When a neutral Te-on-Mo antisite (site 3 of 4) in Mo4SSeTe6 [Cm] (24-atom cell) is calculated with hybrid DFT (HSE06) (remark: doubtful: the run may have ended in a false, metastable or unconverged electronic or spin state), the calculated ε(lowest unoccupied) − ε(highest occupied) is 0.000 eV. When K2H2MnOF5 [#11] is calculated with r2SCAN+rVV10 (remark: not the ground state), the calculated ε(lowest unoccupied) − ε(highest occupied) is 0.869 eV. When the Ru_{Sc} defect (site 2 of 2) in scandium sesquisulfide (Sc2S3) [#70] (1 of 16 replaced) is calculated with hybrid DFT (HSE06), the calculated ε(lowest unoccupied) − ε(highest occupied) is 1.465 eV, the cell spin magnetic moment is 1 Bohr magnetons and the largest local spin magnetic moment μ_spin is 0.839 Bohr magnetons. When Ru substituting for Sr in tetragonal SrTiO3 [I4/mcm] (1 in 8) is calculated with HSEsol, the calculated ε(lowest unoccupied) − ε(highest occupied) is 2.065 eV, the cell spin magnetic moment is 4 Bohr magnetons and the largest local spin magnetic moment μ_spin is 3.052 Bohr magnetons. When a neutral B-on-Ga antisite (site 1 of 3) in GaBAs2 [P3m1] (48-atom cell) is calculated with BEEF-vdW, the calculated ε(lowest unoccupied) − ε(highest occupied) is 0.104 eV. We ran hybrid DFT (HSE06) on the neutral F_{i} defect in LiSrCrF6 [#149] (supercell of 27 atoms) and found that its calculated ε(lowest unoccupied) − ε(highest occupied) is 2.962 eV, its cell spin magnetic moment is 8 Bohr magnetons and its largest local spin magnetic moment μ_spin is 2.861 Bohr magnetons. When Ir substituting for Si in epsilon-FeSi [P213] (12.5% Ir) is calculated with HLE17 (remark: doubtful: the moment doesn't fit the electron count, so bands are partly filled on this k-mesh), the calculated ε(lowest unoccupied) − ε(highest occupied) is 0.000 eV. We ran hybrid DFT (HSE06) on Sb substituting for Si (site 4 of 6) in Si8CGe7 [Pmm2] (1 in 16) and found that its calculated ε(lowest unoccupied) − ε(highest occupied) is 0.000 eV. When the Sr_{Cd} defect in stannite-type CCdTS (1 of 4 replaced) is calculated with hybrid DFT (HSE06), the calculated ε(lowest unoccupied) − ε(highest occupied) is 1.079 eV. When the Si_{O} defect (site 1 of 2) in CaNi4O8 [#166] (1 of 16 replaced) is calculated with r2SCAN+rVV10, the calculated ε(lowest unoccupied) − ε(highest occupied) is 0.000 eV. We ran hybrid DFT (HSE06) on the Ni_{P} defect in copper selenophosphate (Cu3PSe4) [#31] (1 of 4 replaced) (remark: doubtful: a missing or small moment may come from starting with too little spin, or none) and found that its calculated ε(lowest unoccupied) − ε(highest occupied) is 0.000 eV. We ran hybrid DFT (HSE06) on the P_{V} defect (site 1 of 3) in Ba2V3O9 [#4] (1 of 6 replaced) and found that its calculated ε(lowest unoccupied) − ε(highest occupied) is 2.883 eV, its cell spin magnetic moment is 2 Bohr magnetons and its largest local spin magnetic moment μ_spin is 0.785 Bohr magnetons. We ran CAM-B3LYP on the Hf_{Li} defect (site 2 of 2) in hexagonal lithium peroxide (1 of 16 replaced) and found that its calculated ε(lowest unoccupied) − ε(highest occupied) is 4.810 eV, its cell spin magnetic moment is 3 Bohr magnetons and its largest local spin magnetic moment μ_spin is 0.438 Bohr magnetons. We ran HSE12s on Fe substituting for Ni in SrNi2F6 [P-31m] (1 in 6) and found that its calculated ε(lowest unoccupied) − ε(highest occupied) is 4.377 eV, its cell spin magnetic moment is 14 Bohr magnetons and its largest local spin magnetic moment μ_spin is 3.660 Bohr magnetons. We ran hybrid DFT (HSE06) on the Nd_{La} defect in Ba2LaNbO6 [#12] (1 of 4 replaced) and found that its calculated ε(lowest unoccupied) − ε(highest occupied) is 4.377 eV, its cell spin magnetic moment is 3 Bohr magnetons and its largest local spin magnetic moment μ_spin is 2.894 Bohr magnetons. When a neutral Sn-on-Ge antisite (site 1 of 5) in Sn2Ge5Si [Pmm2] (32-atom cell) is calculated with hybrid DFT (HSE06), the calculated ε(lowest unoccupied) − ε(highest occupied) is 0.164 eV. When the Bi_{Ge} defect in Rb2CdGe [#63] (1 of 8 replaced) is calculated with DFT (LDA), the calculated ε(lowest unoccupied) − ε(highest occupied) is 0.000 eV. When the As_{S} defect (site 2 of 6) in AgP2BiS6 [#2] (1 of 24 replaced) is calculated with HISS, the calculated ε(lowest unoccupied) − ε(highest occupied) is 1.672 eV, the cell spin magnetic moment is 1 Bohr magnetons and the largest local spin magnetic moment μ_spin is 0.354 Bohr magnetons. When C substituting for Al (4-fold site) in Ca2Al2O5 [Ima2] (1 in 8) is calculated with OFR2, the calculated ε(lowest unoccupied) − ε(highest occupied) is 1.241 eV. When Ga substituting for Si (next to 2 Ge and 2 Si) in Si2GeSn [I212121] (1 in 16) is calculated with DFT (LDA), the calculated ε(lowest unoccupied) − ε(highest occupied) is 0.000 eV. We ran hybrid DFT (HSE06) on the Hg_{Ga} defect (site 4 of 5) in InGa5As3Sb3 [#8] (Hg doping level: 20%) and found that its calculated ε(lowest unoccupied) − ε(highest occupied) is 0.000 eV. When copper(II) orthovanadate (Cu3V2O8) [#14] is calculated with PBEsol0 (remark: not the ground state), the calculated ε(lowest unoccupied) − ε(highest occupied) is 3.219 eV and the largest local spin magnetic moment μ_spin is 0.735 Bohr magnetons. When V substituting for Si (site 4 of 4) in SiO2 [C2] (5% V) is calculated with DSH, the calculated ε(lowest unoccupied) − ε(highest occupied) is 8.570 eV, the cell spin magnetic moment is 1 Bohr magnetons and the largest local spin magnetic moment μ_spin is 0.826 Bohr magnetons. When the Sr_{K} defect in CsKSb3 [#69] (1 of 6 replaced) is calculated with hybrid DFT (HSE06), the calculated ε(lowest unoccupied) − ε(highest occupied) is 0.000 eV. We ran hybrid DFT (HSE06) on Ga2Al6B8CN15 [#1] (remark: doubtful) and found that its calculated ε(lowest unoccupied) − ε(highest occupied) is 1.266 eV. We ran SG4 on the In_{Pb} defect in PbHg3Te4 [#215] (1 of 4 replaced) and found that its calculated ε(lowest unoccupied) − ε(highest occupied) is 0.000 eV. We ran DFT (r2SCAN) on a neutral Ca vacancy (site 2 of 3) in Ca6Ge2O [P21/c] (36-atom cell) (remark: doubtful: a missing or small moment may come from starting with too little spin, or none) and found that its calculated ε(lowest unoccupied) − ε(highest occupied) is 0.000 eV. When MgHg2SSe2 [#36] is calculated with DFT (LDA), the calculated ε(lowest unoccupied) − ε(highest occupied) is 0.142 eV. We ran HSEsol on the Se_{Te} defect (site 6 of 7) in CdHg6Te7 [#8] (1 of 21 replaced) and found that its calculated ε(lowest unoccupied) − ε(highest occupied) is 0.070 eV. We ran hybrid DFT (HSE06) on the Ge_{Ga} defect (site 2 of 5) in ordered In0.375Ga0.625P [#8] (1 of 15 replaced) and found that its calculated ε(lowest unoccupied) − ε(highest occupied) is 0.000 eV. We ran DFT (PBEsol) on Nb substituting for Sb (6-fold site) in Sb4Te3 [R-3m] (1 in 28) and found that its calculated ε(lowest unoccupied) − ε(highest occupied) is 0.000 eV. When SrRu2O6 [#162] is calculated with r2SCAN+SOC, the calculated ε(lowest unoccupied) − ε(highest occupied) is 0.000 eV.